First-principles data

OSG (SiCOH) with one methyl group per Si atom (modeled as Si22C22O33H66), one triplet O2 molecule, single-cell bottleneck, center-to-nearest-atom distance 2.02 Å in the pristine glass, closest approach 2.43 Å between O and H / rev-vdW-DF2 on r2SCAN+rVV10 geometries (remark: not checked against measurements; the glass is a bond-switching model; the search can miss sites where the gas takes an electron or reacts; a lower path may be missing) / permeation energy barrier ΔE_perm (top of the easiest pathway through the glass, with the free gas as zero) 0.18 eV / diffusion energy barrier ΔE_diff (top of the easiest pathway through the glass, with the lowest-energy site as zero) 0.39 eV
an O vacancy in amorphous InGaZnO4 of low density (5.24 g/cm³), 168-atom sample no. 6, Fermi level at the conduction band minimum, against ½O2 / HSE06 (remark: a learned potential made the glass; not checked against measurements; corrected for the glass's own relaxation) / sum of the lowest formation energy and the long-range migration barrier, charge +2 4.58 eV
gaseous Mg(thd), name: (2,2,6,6-tetramethyl-3,5-heptanedionato)magnesium / ωB97M-V//ωB97X-D3(BJ) / magnesium 3s content of the orbital vacated by vertical electron removal 77 % / oxygen 2s content of the orbital vacated by vertical electron removal 4 % / contribution from outside the free atoms' occupied shells to the orbital emptied by vertical ionisation 14 % / r.m.s. radius of the orbital that loses an electron on vertical ionisation 1.9 angstrom
otherwise H-covered Si(001)-2×1, reaction B(CH3)3(g) → B(CH3)2* + CH3* (dissociative adsorption) at the two atoms of one dimer (bare Si and bare Si), 2.36 nm² cell / HSE06-D3(BJ)//r2SCAN+rVV10 (remark: r2SCAN+rVV10 missed its lab check on barriers) / intrinsic activation energy (adsorbed state to transition state) 0.06 eV / barrier height measured from the separated reactants -0.43 eV / backward energy barrier 1.86 eV / overall barrier Eb (biggest climb from any state to a downstream state in the energy diagram) 0.06 eV
TiO2:Sr (rutile, 1 Sr_Ti + 1 V_O in 8 f.u.), single-domain Cm phase, lowest-energy configuration sampled, clamped at its stress-free lattice, 0 K, parent rutile axes ordered a ≤ b / PBEsol (remark: the same calculation in r2SCAN+rVV10 missed its lab check; a very soft mode makes the permittivity uncertain along one axis; undoped rutile TiO2 comes out much too soft) / lowest principal static dielectric constant 11.9 / intermediate principal component of the diagonalized static dielectric tensor 28.5 / largest principal component of the total (electronic + ionic) static dielectric tensor 48.5
reaction Pt(cyclo[CH2CH2CHCHCH2CHCHCH])(CH3)2* → Pt(CH3)2* + cyclo[CH2CH2CHCHCH2CHCHCH]* on Si-terminated PtSi(011) (axes b < a < c) / harmonic transition-state theory on RPBE//rev-vdW-DF2 (remark: a pose with a barely broken bond is lower; the surface itself rearranges; the saddle is mainly another motion than the bond's breaking) / log10 of the reverse rate coefficient in s⁻¹ per surface site at 300 °C, for unit coverages of the reacting species -3.7
β-Si3N4 (P63/m), Sb on N's site, on the N site with 3 Si neighbours at a mean 1.74 Å, net spin 1 μB at charge +1 and 0 μB at charge 0 / r2SCAN (remark: it has rearranged away from the named sites; one charge is never the lowest (negative U); from an extrapolated curve; such barriers missed their lab check, and real ones can be far lower) / classical hole capture barrier at charge 0 from the configuration coordinate diagram 0.02 eV
B2 GaRu (Pm-3m, no. 221) / PBEsol (remark: not checked against measurements) / areal ballistic conductance for transport normal to the (001) plane 1.27 ×10¹⁵ S/m² / areal ballistic conductance for transport normal to the (110) plane 1.33 ×10¹⁵ S/m² / areal ballistic conductance for transport normal to the (111) plane 1.33 ×10¹⁵ S/m² / ⟨G/A⟩ in the ballistic limit, averaged over all plane normals 1.32 ×10¹⁵ S/m²
amorphous indium gallium zinc oxide with an atomic ratio of In:Ga:Zn = 1:1:4, Zn atom (neighbours O at 1.96, 2.00 and 2.07 Å; nearest metal Zn at 2.71 Å; 1.64 Å from the defect) with the most spin in its sphere at an O vacancy (charge +1; the missing O was bonded to 1 In and 2 Zn; nearest metals Zn at 1.6 Å, Zn at 1.7 Å, Zn at 2.7 Å, In at 3.0 Å and In at 3.1 Å) / HSE06 on r2SCAN geometries (remark: a learned potential made the glass; it may ionize in a larger cell; this form is never the stable one in HSE06) / Ns↑ − Ns↓ in the atom's PAW sphere 0.082 electrons / p-orbital spin population in the atom's PAW sphere 0.061 electrons / on-site d spin population (PAW sphere) 0.002 electrons
Pbcn-Hf0.5Zr0.5O2 containing 12.5 at.% Nb (cation basis) and 6.25 at.% N (anion basis), σ = 0, single SQS configuration, Hf14Zr14Nb4O60N4 / r2SCAN (remark: not checked against measurements) / pseudocubic lattice parameter, shortest axis 4.928 angstrom / length of the middle pseudocubic axis 5.206 angstrom / length of the longest pseudocubic cell edge 5.734 angstrom
aqueous [Cr(C3H4N2)(OH)(H2O)4]²⁺, octahedral, quartet, ligand bound by 1 ring N, protonated at ring N; ligand, in any protonation state: imidazole / B3LYP-D4/C-PCM with no outer waters / bond length d(Cr–N) to the ligand's ring donor atom 2.023 angstrom / Cr–O(hydroxide) bond distance 1.860 angstrom / shortest Cr–OH2 bond length 2.029 angstrom / longest Cr–O(H2O) bond 2.085 angstrom
amorphous Al2O3 with 7.2 F per nm², reaction Al(C2H5)* + F* + C2H6(g) → Al(C2H5)2* + HF(g) at a top Al atom (originally bonded to 2 O and 2 F), 1.11 nm² cell / r2SCAN+rVV10 (remark: not checked against measurements; a state may be metastable; one patch of a glass that a learned potential made; the surface is metastable, as it has a lower form) / ligand-uptake reaction energy 2.49 eV
periodic (110) heterostructure of rutile-structured TiO2 and GeO2, alternating 1 and 3 cation planes, zero stress / HSE06 on r2SCAN+rVV10 geometries (remark: not checked against measurements) / reaction energy for formation from 0.25 TiO2 (rutile) + 0.75 GeO2 (rutile) 27.5 meV per formula unit
quartz (silicon(IV) oxide) (P3221, no. 154), F_O–H_i center, charge 0, C1 symmetry, local vibrational mode: the 3rd highest of 4, mainly a stretch of Si-F, in a phonon gap / r2SCAN (remark: its lab check passed, but had no case like this) / harmonic vibrational wavenumber 926 cm⁻¹ / ω_harm (²⁸Si → ³⁰Si at one Si 1.58 Å from defect F) 913 cm⁻¹
the reaction HCO* → CO* + H* on Co/Si-terminated CoSi(100) / harmonic transition-state theory on r2SCAN+rVV10//rev-vdW-DF2 (remark: the same calculation in rev-vdW-DF2 missed its lab check on barriers; the saddle is mainly another motion than the bond's breaking; the slab's lower magnetic state isn't used) / log10 of the forward rate constant in s⁻¹ at 200 °C 7.5 / log10 of the forward rate constant in s⁻¹ at 300 °C 8.6 / log10 of the forward rate constant in s⁻¹ at 400 °C 9.4 / log10 of the reverse rate coefficient in s⁻¹ per surface site at 300 °C, for unit coverages of the reacting species -0.4
amorphous indium gallium zinc oxide with an atomic ratio of In:Ga:Zn = 10:1:1, O atom (bonded to 4 In at 2.22 to 2.29 Å), defect-free quenched configuration #3 / r2SCAN with semicore states (remark: such values missed their lab check; a learned potential made the glass) / ¹⁷O QCC (C_Q) -2.75 MHz